DFT results

compound; space group; system; functional; remark; result
CuCdVO4; Cmcm; -; r2SCAN+rVV10; -; "modulus of rigidity (G) 36 GPa; modulus of elasticity 99 GPa"
La₂MoO₅; P4/m; -; r2SCAN+U; -; formation energy per atom -3.16 eV per atom
Pr₃SbO₇; Cmcm; -; HSE06 with spin-orbit coupling where it matters, over all directions; without spin-orbit coupling; conduction-band effective mass 0.53 m_e
SnSb₃; R3̄m; -; r2SCAN+rVV10; -; bulk modulus 35 GPa
TbTeI; Pmmn; (001) face; r2SCAN+rVV10; 4f levels left out; ionization potential 5.89 eV
LiCu2Sn; P63/mmc; (10-10) surface; r2SCAN; -; electron work function 3.28 eV
Ba₃Ag₄Cd₄; Immm; -; r2SCAN; -; volume 29.5 Å³/atom
Ca₃MnO₄; C2/m; -; r2SCAN+U; -; "mass density 3.81 g/cm^3; formation energy with respect to competing phases 20 meV atom⁻¹"